DFT results

At the derived from AMSET without the carriers' screening of phonons (r²SCAN's bands fitted to HSE06's, with spin-orbit coupling), and from the phonons' Boltzmann equation (r²SCAN) level, Cd2Sn2AsP3 in #5 shows a peak n-type ZT at 300 K with the calculated lattice thermal conductivity of 0.0171. At the derived from AMSET without the carriers' screening of phonons (r²SCAN's bands fitted to HSE06's, with spin-orbit coupling), and from the phonons' Boltzmann equation (r²SCAN) level, chalcopyrite BeSnAs2 shows a peak n-type ZT at 300 K with the calculated lattice thermal conductivity of 0.0238. According to derived from AMSET without the carriers' screening of phonons (r²SCAN's bands fitted to HSE06's, with spin-orbit coupling), and from the phonons' Boltzmann equation (r²SCAN+rVV10), Ag2ZnSiTe4 in #121 has a peak n-type ZT at 300 K with the calculated lattice thermal conductivity of 0.139. According to derived from AMSET without the carriers' screening of phonons (r²SCAN's bands fitted to HSE06's, with spin-orbit coupling), and from the phonons' Boltzmann equation (r²SCAN), Ga2GeTe in #122 has a peak n-type ZT at 300 K with the calculated lattice thermal conductivity of 0.0267. At the derived from AMSET without the carriers' screening of phonons (r²SCAN's bands fitted to HSE06's, with spin-orbit coupling), and from the phonons' Boltzmann equation (r²SCAN+rVV10) level, ordered CdTe0.75Se0.25 in #25 shows a peak n-type ZT at 300 K with the calculated lattice thermal conductivity of 0.024. At the derived from AMSET without the carriers' screening of phonons (r²SCAN's bands fitted to HSE06's, with spin-orbit coupling), and from the phonons' Boltzmann equation (r²SCAN+rVV10) level, Ag3CuIn4Te8 in #81 shows a peak n-type ZT at 300 K with the calculated lattice thermal conductivity of 0.095. At the derived from AMSET without the carriers' screening of phonons (r²SCAN's bands fitted to HSE06's, with spin-orbit coupling), and from the phonons' Boltzmann equation (r²SCAN) level, AgGaSeS in #9 shows a peak n-type ZT at 300 K with the calculated lattice thermal conductivity of 0.115. At the derived from AMSET without the carriers' screening of phonons (r²SCAN's bands fitted to HSE06's, with spin-orbit coupling), and from the phonons' Boltzmann equation (r²SCAN) level, chalcopyrite CuAlTe2 shows a peak n-type ZT at 300 K with the calculated lattice thermal conductivity of 0.0845. At the derived from AMSET without the carriers' screening of phonons (r²SCAN's bands fitted to HSE06's, with spin-orbit coupling), and from the phonons' Boltzmann equation (r²SCAN) level, RuSi2 in #64 shows a peak n-type ZT at 300 K with the calculated lattice thermal conductivity of 0.0227. According to derived from AMSET without the carriers' screening of phonons (r²SCAN's bands fitted to HSE06's, with spin-orbit coupling), and from the phonons' Boltzmann equation (r²SCAN+rVV10), stannite-type Cu2ZnSiTe4 has a peak n-type ZT at 300 K with the calculated lattice thermal conductivity of 0.0479. According to derived from AMSET without the carriers' screening of phonons (r²SCAN's bands fitted to HSE06's, with spin-orbit coupling), and from the phonons' Boltzmann equation (r²SCAN+rVV10), pyrite-type CdSe2 has a peak n-type ZT at 300 K with the calculated lattice thermal conductivity of 0.2029. At the derived from AMSET without the carriers' screening of phonons (r²SCAN's bands fitted to HSE06's, with spin-orbit coupling), and from the phonons' Boltzmann equation (r²SCAN+rVV10) level, ordered CdTe0.25S0.75 in #121 (temperature: 300) shows a peak n-type ZT at 300 K with the calculated lattice thermal conductivity of 0.0156. At the derived from AMSET without the carriers' screening of phonons (r²SCAN's bands fitted to HSE06's, with spin-orbit coupling), and from the phonons' Boltzmann equation (r²SCAN+rVV10) level, BiScTeO6 in #163 shows a peak n-type ZT at 300 K with the calculated lattice thermal conductivity of 0.0094. At the derived from AMSET without the carriers' screening of phonons (r²SCAN's bands fitted to HSE06's, with spin-orbit coupling), and from the phonons' Boltzmann equation (r²SCAN+rVV10) level, Bi3ScSe6 in #11 shows a peak n-type ZT at 300 K with the calculated lattice thermal conductivity of 0.177. At the derived from AMSET without the carriers' screening of phonons (r²SCAN's bands fitted to HSE06's, with spin-orbit coupling), and from the phonons' Boltzmann equation (r²SCAN+rVV10) level, AgGaTeS in #9 shows a peak n-type ZT at 300 K with the calculated lattice thermal conductivity of 0.119.